When the reaction Si-H* + RuCp2 → Si-Ru(C5H5)* + CpH (RuCp2 = bis(cyclopentadienyl)ruthenium) on Si(100)-2×1:H, with a single H on every dimer atom (1.18 nm² cell) is calculated with rev-vdW-DF2//r2SCAN+rVV10 (remark: r2SCAN+rVV10 missed its lab check on barriers), the activation barrier (from the adsorbed state) is 1.72 eV and the transition-state energy (relative to the separated reactants) is 1.19 eV.
We ran r2SCAN+rVV10 on the reaction O-BCl2* + H2O + H2O → O-BCl(OH)* + HCl + H2O (co-reactant's ligand exchange; following O-H* + BCl3 → O-BCl2* + HCl; the grafted B is bonded to one O of the surface) on hydroxylated α-cristobalite SiO2(101) with 4.9 single silanols per nm² (1.63 nm² cell) (remark: this method missed its lab check on barriers) and found that its activation barrier (from the adsorbed state) is 0.28 eV, its transition-state energy (relative to the separated reactants) is -1.47 eV, its reverse barrier (from the adsorbed products) is 0.10 eV and its overall barrier (largest rise from any state to a later one, desorption included) is 1.23 eV.